Calculated properties

[r²SCAN+rVV10] α-cristobalite SiO2(101) with 4.9 single silanols per nm², band of the bend of CH bonded to two C and Ir (mixed with the Si-O stretch of OH bonded to Si; the 3rd highest in wavenumber of 5 such; one mode per cell) at the reacting site after the step O-H* + Ir(MeCp)(chd) → O-Ir(chd)* + MeCpH (chd = 1,3-cyclohexadiene), 1.6 nm² cell (remark: such values missed their lab check in r2SCAN+rVV10; the product may have lower forms): harmonic vibrational wavenumber ν̃ = 978 cm^-1
[PBEsol at r²SCAN's lattice] monoclinic HfO2 (P21/c), Mg on Hf's site next to S on O's site, charge +4, at a 3-fold site of O, C1 symmetry, local vibrational mode: the highest of 2 (remark: its lab check passed, but had no case like this): ω_harm = 980 cm^-1
[rev-vdW-DF2] bare Ir(111) surface, band of the antisymmetric deformation of CH3 bonded to Ir (mixed with the antisymmetric deformation of CH3 bonded to Pt; 2 modes per cell) at the reacting site after the step Pt(MeCp)Me3 → Pt(MeCp)Me2* + Me*, lateral cell size 1.0 nm² (remark: such values missed their lab check in r2SCAN+rVV10; other bonds also changed, which the equation doesn't show; the product may have lower forms): intensity-weighted band centre (harmonic) = 1377 cm^-1
[HSE06 at r²SCAN's lattice] cubic yttrium oxide, Al_Y-Oᵢ associate, charge -2, C1 symmetry, local vibrational mode: the highest of 5, shared by the defect's O and Al (remark: its lab check passed, but had no case like this): ω_harm = 789 cm^-1
[r2SCAN] ZnTe (F-43m), P on Te's site next to interstitial H, charge 0, C3v symmetry, local vibrational mode: the highest of 7 found about its light atoms, mainly a stretch of P-H (remark: the defect has a further local mode, which wasn't calculated): ω_harm = 2230 cm^-1, harmonic mode frequency ω (64-site supercell, Brillouin zone sampled at one point) = 2249 cm^-1, harmonic frequency with the defect's H replaced by D = 1600 cm^-1
[rev-vdW-DF2] amorphous InGaZnO₄ with 6.9 OH/nm², band of the torsion of OH bonded to Si (mixed with the bend of OH bonded to two Zn; bend of OH bonded to Ga and In; one mode per cell) at the reacting site after the step O-SiH3* + H2O → O-SiH2(OH)* + H2 (earlier: SiH3(NiPr2) binds at O-H and loses NiPr2 as HNiPr2), lateral cell size 1.2 nm² (remark: such values missed their lab check in r2SCAN+rVV10; one small patch, and a learned potential made the glass; the product may have lower forms): harmonic vibrational wavenumber ν̃ = 854 cm^-1
[PBEsol] otherwise H-terminated Si(110), band of the bend of SiH bonded to three Si (4 modes per cell) beside the reacting site before the step SiH2Cl2(g) → SiH2Cl* + Cl* (at two bonded surface atoms (bare Ge and bare Ge)), lateral cell size 1.3 nm²: intensity-weighted band centre (harmonic) = 590 cm^-1
[rev-vdW-DF2] bare Mo(110) surface, band of the antisymmetric deformation of CH3 bonded to Mo and Si (mixed with the umbrella of CH3 bonded to Mo and Si; the lower in wavenumber of 2 such; 2 modes per cell) at the reacting site before the step F* + SiMe3* → SiMe3F (earlier: SiMe3F dissociates at its bond to F), lateral cell size 1.1 nm² (remark: such values missed their lab check in r2SCAN+rVV10): intensity-weighted band centre (harmonic) = 1271 cm^-1
[PBEsol] bare Al(111), band of the Al-Cl stretch of Cl bonded to Al and Mo (mixed with the motion of the slab's own bonds; the lower in wavenumber of 2 such; 2 modes per cell) at the reacting site after the step MoCl4* → MoCl3* + Cl* (earlier: MoCl5 dissociates at its bond to Cl), 1.1 nm² cell (remark: such values missed their lab check in r2SCAN+rVV10; the product may have lower forms): intensity-weighted band centre (harmonic) = 366 cm^-1
[r2SCAN] cubic gallium phosphide, N_P-Si_Ga associate, charge 0, C3v symmetry, local vibrational mode: the highest of 2, shared by the defect's N and Si: ω_harm = 557 cm^-1, harmonic mode frequency ω (64-site supercell, Brillouin zone sampled at one point) = 554 cm^-1, ω_harm (defect ²⁸Si → ³⁰Si) = 551 cm^-1, ν̃_harm (¹⁴N → ¹⁵N at the defect's N) = 545 cm^-1
[HSE06 at r²SCAN's lattice] w-aluminum nitride, Sc_Al-Nᵢ associate, charge -3, Cs symmetry, local vibrational mode: the 2nd highest of 3, mostly of atoms other than the defect's N: harmonic mode frequency ω (72-site supercell, Brillouin zone sampled at one point) = 1049 cm^-1
[r²SCAN+rVV10] β-Si₃N₄(0001) surface terminated with 6.0 NH₂ and 6.0 NH per nm², band of the antisymmetric deformation of CH3 bonded to C (mixed with the antisymmetric deformation of CH3 bonded to N; 3 modes per cell) at the reacting site before the step N-Hf(NH2)(NEtMe)2* + NH3 → N-Hf(NH2)2(NEtMe)* + HNEtMe (earlier: Hf(NEtMe)4 binds at N-H and loses NEtMe as HNEtMe, then NH3 replaces the grafted group's NEtMe with NH2, releasing HNEtMe), lateral cell size 1.5 nm² (remark: such values missed their lab check in r2SCAN+rVV10): intensity-weighted band centre (harmonic) = 1473 cm^-1, ν̃_harm with H replaced by ²H = 1058 cm^-1
[rev-vdW-DF2] H/Ge(001)-(2×1) (fully covered apart from the reacting sites), band of the symmetric stretch of H bonded to B and Ge (mixed with the antisymmetric stretch of H bonded to B and Ge; one mode per cell) at the reacting site after the step B2H6(g) → BH3* + BH3(g) (at the two atoms of one dimer (bare Ge and bare Ge)), lateral cell size 2.6 nm² (remark: the product may have lower forms): harmonic vibrational wavenumber ν̃ = 1375 cm^-1
[RPBE at r²SCAN's lattice] 4H-silicon carbide, B_Si-Sc_Si associate, 4H polytype, charge -1, Cs symmetry, local vibrational mode: the 3rd highest of 4, in a phonon gap (remark: its lab check passed, but had no case like this): ω_harm = 710 cm^-1
[r²SCAN+rVV10] hydroxyl-terminated α-Al₂O₃(0001) (15.3 μ-OH/nm²), band of the antisymmetric Si-C stretch of CH3 bonded to Si (mixed with the rock of CH3 bonded to Si; one mode per cell) at the reacting site after the step O-H* + SiMe2(NMe2)2 → O-SiMe2(NMe2)* + HNMe2, lateral cell size 1.4 nm² (remark: such values missed their lab check in r2SCAN+rVV10; the product may have lower forms): harmonic vibrational wavenumber ν̃ = 666 cm^-1, ν̃_harm with H replaced by ²H = 534 cm^-1
[HSE06 at r²SCAN's lattice] zinc-blende gallium arsenide (F4̄3m), Si_As-Liᵢ associate, charge 0, C3v symmetry, local vibrational mode: the highest of 4, shared by the defect's Si and Li: harmonic mode frequency ω (64-site supercell, Brillouin zone sampled at one point) = 474 cm^-1
[PBEsol at r²SCAN's lattice] wurtzite gallium nitride (P6₃mc), Ge_Ga-Fᵢ associate, charge 0, Cs symmetry, local vibrational mode: the 2nd highest of 8 found about its light atoms (remark: further local modes may be missing): ω_harm = 775 cm^-1
[r²SCAN+rVV10] bare Rh(111) surface, band of the rock of CH3 bonded to In (the highest in wavenumber of 3 such; one mode per cell) at the reacting site after the step InMe3 → InMe2* + Me*, lateral cell size 1.0 nm² (remark: such values missed their lab check in r2SCAN+rVV10; the product may have lower forms): harmonic vibrational wavenumber ν̃ = 708 cm^-1, ν̃_harm with H replaced by ²H = 536 cm^-1